Computed values

## Ga-Zn-O in the amorphous phase (Ga:Zn at. ratio 2:1), O atom (of a hydroxyl; neighbours Ga at 2.00 Å (which has 3 O), Zn at 2.07 Å (5 O), Zn at 2.23 Å (4 O); H at 0.986 Å; 0.99 Å from the defect) at interstitial H (charge -1; as a hydroxyl; nearest metals Zn at 2.4 Å, Ga at 2.4 Å, Ga at 2.4 Å, Zn at 2.5 Å and Ga at 2.6 Å)
r²SCAN results
remark: such values missed their lab check; a learned potential made the glass; metals trap two of the electrons; includes a lasting rearrangement of the glass
quadrupole coupling C_Q of ¹⁷O: -4.81 MHz
field-gradient asymmetry η: 0.68

## heavily doped GaSb (F-43m) with 1.56% substitution of Sb by C ([C] = 2.7×10²⁰ cm⁻³), ordered doping with neutral centers, lattice parameters constrained to undoped r2SCAN+rVV10 values, excluding spin-orbit coupling
TASK on r2SCAN geometries results
remark: not checked against measurements
number of free holes per dopant: 1

## 2L MoSSe (SeMoS–SMoSe, AbA BcB stacking), P_⊥ = 2 GPa, sites bottom → top, anions uppercase
HSE06 on r2SCAN+rVV10 geometries results
remark: not checked against measurements
valence band maximum relative to the vacuum above (at Γ): -4.944 eV
share of the valence band maximum on layer 1 from the bottom: 47 %
share of the valence band maximum on layer 2 from the bottom: 53 %
conduction band minimum relative to the vacuum above (at K): -3.749 eV
share of the conduction band minimum on layer 1 from the bottom: 100 %
share of the conduction band minimum on layer 2 from the bottom: 0.00 %

## amorphous InGaZnO4 with 6.9 OH per nm², surface O atom (bonded to Ga and In, and to Sn of the adsorbate; 0.4 Å below the adsorbate-free surface's top heavy atom) beside the adsorbed product of the step O-H* + O-Sn(NMe2)3* → (O)2Sn(NMe2)2* + HNMe2 (earlier: Sn(NMe2)4 binds at O-H and loses NMe2 as HNMe2), coverage 0.86 per nm²
HSE06 ΔSCF on r2SCAN+rVV10 geometries results
remark: its lab check passed, but had no case like this; one small patch, and a learned potential made the glass; the surface is metastable, as it has a lower form; the product may have lower forms
core-level O 1s binding energy (from the vacuum level of the adsorbate-free surface, calibrated to one measured line): 535.14 eV
core-level O 1s binding-energy shift (relative to the substrate's own line): 0.60 eV

## a-SiOₓ (x = 1.75, Si40O70 model), reaction Si-O + HCl → Si-Cl + H-O of one molecule with one Si-O bond, at one 1.64 Å bond picked for a low product, with the attacked Si bonded to 3 O and 1 Si, and the leaving O to 2 Si at an angle of 139° to the bond
r2SCAN on r2SCAN+rVV10 geometries results
remark: barely checked against measurements; the glass is a bond-switching model; probably about 0.2 eV too low, to judge by coupled cluster on molecules
transition-state energy (relative to the free gas and the empty glass): 1.42 eV
activation barrier (from the molecule's lowest state beside the bond): 0.49 eV

## cubic carbon (C) (No. 227), substitutional Pd (Pd_{C}), net spin moment: 1 μB for charge +1, 2 μB for charge 0
HISS results
remark: the spin is unsure; such values missed their lab check
vertical emission energy if radiative (electron capture at charge +1): 3.25 eV
vertical photoionization energy (electron release from charge 0): 3.81 eV
vertical emission energy if radiative (hole capture at charge 0): 2.21 eV
vertical photoionization energy (hole release from charge +1): 2.77 eV

## Σ7 (321)[-111] symmetric tilt grain boundary in bcc Mo, loaded normal to the GB at 0 K, lateral dimensions fixed, 30-site bicrystal, minimum width 2.7 Å, GB spacing 13 Å, 450 eV cutoff, strain relative to the clean bicrystal length, tension positive
RPBE results
remark: not fully relaxed
normal stress (at 18% strain): 13.6 GPa

## cubic nickel disilicide (NiSi2) (No. 225), single additional Pt atom, on a Ni site, having kicked out the Ni atom
r²SCAN results
remark: not checked against measurements; the real crystal may never be dilute in its defects
formation energy relative to that of Pt's most stable site (extreme Ni-rich limit, where a native defect costs no energy): 2.42 eV
formation energy relative to that of Pt's most stable site (extreme Si-rich limit, where a native defect costs no energy): 3.53 eV
formation energy relative to that of Pt's most stable site (chemical potentials midway between their two extremes): 2.78 eV